DFT results

With LC-ωPBE-D3(BJ)/SMD//B3LYP-D4, we obtain for the aqueous cleavage of the Si-N bond of Si(NH2)2-NH in the ring Si(NH2)2NH(SiH2NH)2 (a cluster model of silicon nitride) by water (3 further explicit waters, in pure water, associative path) (remark: this method missed its lab check; ωB97M-V's Si-N barriers are far below those from measured etch rates) a free energy of activation ΔG_act (25 °C, max. rise from reactants or any prior minimum) of 75.6 kJ/mol and a decadic logarithm of the Eyring–Polanyi rate per bond in s⁻¹ at 25 °C in neat water of -0.5.
Calculations on Ge–H bond cleavage in the germanium cluster model GeH(GeH₃)(OH)-H by OH⁻ in aqueous solution (3 additional explicit water molecules, 1 M etchant, associative pathway, not the lowest path found) with ωB97M-V/C-PCM//B3LYP-D4 (remark: this method missed its lab check; ωB97M-V's barriers for Ge and SiGe are far above those from measured etch rates) yield a free energy of activation ΔG_act (25 °C, max. rise from reactants or any prior minimum) of 104.5 kJ/mol.
With LC-ωPBE-D3(BJ)/SMD//B3LYP-D4, we obtain for the aqueous cleavage of the Ga-N bond of Ga(OH)2(H2O)-NHGa(OH)2(H2O) (a cluster model of GaN) by H2SO4 (3 further explicit waters, etchant at 1 mol/L, its parts already together, a path on which the metal first binds the new group) (remark: this method missed its lab check; the metal has fewer neighbors than in many solids, so may react far more easily than its film; the metal may hold too few waters; ωB97M-V's barriers on metals are below measured ones; forms with a further bridge, which can be much lower, were left out) a free energy of activation ΔG_act (25 °C, max. rise from reactants or any prior minimum) of 68.1 kJ/mol and a lg(k/s⁻¹) per bond from Eyring theory at 25 °C and c(preassociated etchant) = 1 mol/L of 0.9.
With DLPNO-CCSD(T)/CBS//B3LYP-D4 plus ωB97M-V/SMD solvation, we obtain for the aqueous cleavage of the Si-O bond of Si(OSiH3)F2-OSiH3 (a cluster model of SiO2) by HF (3 further explicit waters, etchant at 1 mol/L, associative path) (remark: this method missed its lab check) a free energy of activation ΔG_act (25 °C, max. rise from reactants or any prior minimum) of 53.0 kJ/mol and a log10 of the reaction rate per bond in 1/s from the Eyring equation at 25 °C with 1 M etchant of 3.5.
Calculations on the aqueous cleavage of the Si-O bond of Si(CH3)3-OSi(OH)3 (a cluster model of a silylated oxide or low-k film) by F⁻ (associative attack at 1 molar etchant, with 3 more water molecules included explicitly) with LC-ωPBE-D3(BJ)/SMD//B3LYP-D4 (remark: this method missed its lab check) yield a free energy of activation ΔG_act (25 °C, max. rise from reactants or any prior minimum) of 101.1 kJ/mol and a log10 of the reaction rate per bond in 1/s from the Eyring equation at 25 °C with 1 M etchant of -4.9.
Calculations on the aqueous cleavage of the Si-F bond of Si(OSiH3)(OH)2-F (a cluster model of fluorinated SiO2) by acid hydrolysis with H3O⁺ (3 further explicit waters, etchant at 1 mol/L, an alternative to the lowest path found, associative path) with DLPNO-CCSD(T)/CBS//B3LYP-D4 plus ωB97M-V/SMD solvation (remark: this method missed its lab check; probably too high, as the hydronium must stay beside the bond) yield a free energy of activation ΔG_act (25 °C, max. rise from reactants or any prior minimum) of 115.6 kJ/mol.
Calculations on the aqueous oxidation of the Si-Si bond of Si(AsH2)(SiH3)(OH)-SiH3 (a cluster model of silicon with arsenic) by peracetic acid (stepwise oxidation mechanism, 3 additional explicit waters, etchant concentration 1 mol/L) with LC-ωPBE-D3(BJ)/SMD//B3LYP-D4 (remark: this method missed its lab check) yield a free energy of activation ΔG_act (25 °C, max. rise from reactants or any prior minimum) of 103.7 kJ/mol and a log10 of the reaction rate per bond in 1/s from the Eyring equation at 25 °C with 1 M etchant of -5.4.
Calculations on the aqueous cleavage of the Si-O bond of Si(OSiH3)F2-OSiH3 (a cluster model of SiO2) by HF with acetic acid (3 further explicit waters, etchant at 1 mol/L, its parts already together, an alternative to the lowest path found, associative path) with r²SCAN-D4/SMD//B3LYP-D4 (remark: this method missed its lab check) yield a free energy of activation ΔG_act (25 °C, max. rise from reactants or any prior minimum) of 40.2 kJ/mol.
Calculations on H₂SO₄ attack on a Ga(OH)₂(H₂O)-AsH₂ cluster representing GaAs with Ga–As bond rupture in aqueous medium (1 M pre-complexed etchant, +3 explicit H2O, new metal-ligand bond forms first) with r²SCAN-D4/SMD//B3LYP-D4 (remark: this method missed its lab check; the metal has fewer neighbors than in many solids, so may react far more easily than its film; the metal may hold too few waters; ωB97M-V's barriers on metals are below measured ones) yield an effective activation Gibbs energy at 25 °C (maximum rise above the lowest preceding minimum, reactants and off-path minima included) of 58.5 kJ/mol and a lg(k/s⁻¹) per bond from Eyring theory at 25 °C and c(preassociated etchant) = 1 mol/L of 2.6.
Calculations on the aqueous cleavage of the Si-Si bond of Si(OH)-Si across the dimer of a nine-atom cage cut from Si(100) and capped with H (a cluster model of silicon) by OH⁻ (3 further explicit waters, etchant at 1 mol/L, direct path with no adduct) with ωB97M-V/SMD//B3LYP-D4 (remark: this method missed its lab check; a lower path may exist) yield a free energy of activation ΔG_act (25 °C, max. rise from reactants or any prior minimum) of 65.6 kJ/mol, a log10 of the reaction rate per bond in 1/s from the Eyring equation at 25 °C with 1 M etchant of 1.3 and an Eyring log(k_2/M⁻¹ s⁻¹) per bond at 25 °C and infinite dilution of 4.7.
Calculations on Cl⁻-mediated splitting of Sn(OH)₃-OSn(OH)₃ (SnO₂ model cluster) at its Sn–O bond under aqueous conditions (3 added explicit waters, c(etchant) = 1 mol/L, via initial addition of the new group to the metal) with ωB97M-V/C-PCM//B3LYP-D4 (remark: this method missed its lab check; the metal has fewer neighbors than in many solids, so may react far more easily than its film; the metal may hold too few waters; ωB97M-V's barriers on metals are below measured ones; forms with a further bridge, which can be much lower, were left out) yield a free energy of activation ΔG_act (25 °C, max. rise from reactants or any prior minimum) of 41.5 kJ/mol and a log10 of the reaction rate per bond in 1/s from the Eyring equation at 25 °C with 1 M etchant of 5.5.
Calculations on the aqueous cleavage of the Si-Si bond of SiH2(OH)-SiH2CH3 (a cluster model of carbon-doped silicon) by F⁻ (associative attack at 1 molar etchant, with 3 more water molecules included explicitly) with DLPNO-CCSD(T)/CBS//B3LYP-D4 plus ωB97M-V/SMD solvation (remark: this method missed its lab check) yield a free energy of activation ΔG_act (25 °C, max. rise from reactants or any prior minimum) of 89.7 kJ/mol and a log10 of the reaction rate per bond in 1/s from the Eyring equation at 25 °C with 1 M etchant of -2.9.